Computed values

triclinic CeY2ScO6 (space group P-1) by r²SCAN+U -> formation energy -3.9 eV/atom
Cs4CaMg3F12 (space group R-3m) by r2SCAN meta-GGA -> formation energy -3.6 eV/atom